{"formula": "c-indium sesquioxide", "case": "Zn-on-In substitution neighboring a N-on-O substitution, charge +3, spin 1/2, on the In site with 6 O at a mean 2.19 Å, about C1 symmetry, nucleus: In with 5 O at 2.07 to 2.17 Å, 3.69 Å from the atom with the most spin", "xc": "PBEsol on HSE06 geometries", "remark": "the isotropic part lacks core polarization", "isotropic part of the ¹¹⁵In hyperfine interaction [MHz]": -3.30, "¹¹⁵In dipolar hyperfine coupling T (A∥ = A_iso + 2T) [MHz]": 0.60}